Simulation summary

Compound & Symmetry & Theory & Remark & Result \\
\hline
Si7Ge & P-43m & DFT-PBEsol & doubtful: the gap is so narrow that the bands may be inverted & average electron effective mass 0.28 m0 \\
O₃SnZr & No. 221 & DFT-PBEsol & - & K0 171 GPa \\